First-principles data

ordered Rb₀.₅Cs₀.₅ZnAs₀.₂₅P₀.₇₅ [Cm]; DFT-r2SCAN (remark: doubtful); electron effective mass 0.40 mₑ
IrSiSe [P2₁/c]; DFT-r2SCAN; electron effective mass 0.41 mₑ
scandium orthoaluminate [Pmc2₁]; vdW-DF-cx; electron effective mass 1.52 mₑ
Al₃LiAs₂Se₂ [P4̄m2]; DFT-r2SCAN; electron effective mass 0.36 mₑ
SnCaTe₂ [P4/mmm]; SCAN (remark: doubtful: the gap is so narrow that the bands may be inverted); electron effective mass 0.08 mₑ
Ag₂MgSiSe₄ [I4̄2m]; PBEsol+D3(BJ)-ATM; electron effective mass 0.12 mₑ
Na2CuNbS4 [I-42m]; DFT-r2SCAN (remark: doubtful); electron effective mass 0.87 mₑ
Al₆Ru₃Ti₂Hf [Imm2]; MGGAC (remark: doubtful); electron effective mass 0.42 mₑ
LiHfPtGa [F-43m]; DFT-HSE06; electron effective mass 1.42 mₑ
yttrium indate [Cm]; EV93; electron effective mass 0.37 mₑ
PbCdLa₂O₄Br₂ [Amm2]; SG4; electron effective mass 0.94 mₑ
AuAg₂LiNa₂C₆ [C2]; DFT-PBEsol (remark: doubtful); electron effective mass 0.36 mₑ
Ca2Cu4Se3S [Cm]; DFT-r2SCAN; electron effective mass 0.17 mₑ
Cs3La2ScS6 [Cm]; DFT-HSE06 (remark: doubtful); electron effective mass 0.64 mₑ
RbClF [I4/mmm]; DFT-PBEsol; electron effective mass 1.46 mₑ
Al₂CdGeSbAs₃ [Cm]; DFT (LDA) (remark: doubtful); electron effective mass 0.07 mₑ
CdLiKO₂ [P3m1]; DFT-r2SCAN; electron effective mass 0.34 mₑ
Ag₂BaGeS₂Te₂ [C2]; HISS+SOC; electron effective mass 0.44 mₑ
ordered AgAl₀.₅Ga₀.₅O₂ [P3̄m1], 1/1 SL; DFT-r2SCAN; electron effective mass 0.41 mₑ
NaBSiS₄ [I4̄]; DFT-r2SCAN (remark: doubtful); electron effective mass 0.70 mₑ
ordered PbHf₀.₅Ti₀.₅O₃ [Imm2]; DFT-PBEsol; electron effective mass 0.38 mₑ
Ba₄N₂HI [R3̄m]; DFT-PBEsol; electron effective mass 0.71 mₑ
Mg2CdTeSe2 [P21]; WC; electron effective mass 0.15 mₑ
Zn₃BeS₄ [I4̄2m]; GLLB-SC; electron effective mass 0.25 mₑ